First-principles data

As3Se4, antimony-on-arsenic substitution (site 1 of 2) in a sheet, 1 of 12 replaced / r2SCAN meta-GGA / substitution energy -0.24 eV
monoclinic Sr3Ga2As4 [C2/m, monoclinic], zinc-on-gallium substitution, 1 of 6 replaced / r2SCAN meta-GGA / substitution energy 0.31 eV
K2H2AlOF5 [Cmcm], Ge substituting for Al, 1 in 4 / r2SCAN meta-GGA / substitution energy 7.23 eV
θ-TaN, chromium-on-tantalum substitution, 1 of 18 replaced / GAM / substitution energy 1.88 eV